DFT results

Calculations on ordered Mg0.75Zn0.25Ge0.5Si0.5N2 in P1 with HSE06@PBE yield a calculated smallest direct gap of 4.779 eV.